Crystal; Space group; Case; Functional; Remark; Result; measured
TaMoO4; P21/c; (001) surface, 7.4 Å film; DFT (PBEsol); -; work function 5.2 eV; -
Sn2SiGe3; P3m1; neutral Sn vacancy (site 1 of 4), 36-atom cell; revTPSS; doubtful; "net spin moment of the cell 0.254 μB; largest spin moment on one atom 0.027 μB"; -
β-Si3N4; P63/m; (0001) surface, 5.9 Å film; revPBE; -; electron affinity 3.5 eV; Si3N4 (amorphous): electron affinity 2.1 eV
barium zirconium hafnium oxide (Ba₂ZrHfO₆); #123; -; HSE06@PBE; -; "theoretical widest gap near the Fermi level 5.107 eV; theoretical gap between filled and empty levels 5.107 eV"; -
Sr3Ir2O7; Ccce; neutral Ir vacancy, 48-atom cell, from the pure elements; DFT (r2SCAN); -; formation energy 1.9 eV; -
Ba₂BiCl₂O₄Sb; #38; neutral Cl vacancy (21-fold site), 30-atom supercell; DFT (PBE); -; "net spin moment of the cell 1 μB; largest spin moment on one atom 0.016 μB"; -
PdPtS₂SeTe; -; nanosheet; HSE06@PBE; -; theoretical band gap 2.0 eV; -
defect chalcopyrite cadmium gallium selenide; -; -; DFT (PBE); -; static dielectric constant 11; static permittivity 9.7 (in the basal plane)